DFT results

## monoclinic NbBa<sub>2</sub>Li<sub>3</sub>N<sub>4</sub> (#9)
MPB, on r2SCAN with the gap of HSE06 results
minimum center-to-center spacing of two waveguides at a wavelength of 450 nm: 507 nm

## monoclinic bismuth niobate (#15)
MPB, on r2SCAN with the gap of HSE06 results
minimum center-to-center spacing of two waveguides at a wavelength of 450 nm: 480 nm

## orthorhombic AlBe<sub>4</sub>PSe<sub>4</sub> (#36)
MPB, on r2SCAN with the gap of HSE06 results
minimum center-to-center spacing of two waveguides at a wavelength of 450 nm: 499 nm

## hexagonal perovskite Nb<sub>4</sub>Ba<sub>5</sub>O<sub>15</sub>
MPB, on r2SCAN with the gap of HSE06 results
minimum center-to-center spacing of two waveguides at a wavelength of 450 nm: 657 nm